Computed values

With PBEsol on HSE06 geometries, we obtain for the yttrium–scandium complex (Y_{Zr}–Sc_{Hf}) in ordered Hf0.5Zr0.5O2 (Pc) (polar orthorhombic phase, Hf and Zr in alternate (001) planes, charge -1, spin 1/2, about C1 symmetry, nucleus: Sc with 7 O at 2.11 to 2.33 Å, part of the defect, 2.12 Å from the atom with the most spin) (remark: not checked against measurements; this charge is never the stable one) a scandium-45 quadrupole coupling constant (QCC) of -13.6 MHz. With HSE06, we obtain for the tantalum–scandium complex (Ta_{Hf}–Sc_{Hf}) in monoclinic HfO2 (P2_1/c) (charge +1, spin 1/2, about C1 symmetry, nucleus: Sc with 7 O at 2.05 to 2.31 Å, part of the defect, 2.19 Å from the atom with the most spin) (remark: not checked against measurements) a scandium-45 quadrupole coupling constant (QCC) of -14.2 MHz and an EFG asymmetry parameter η of 0.33.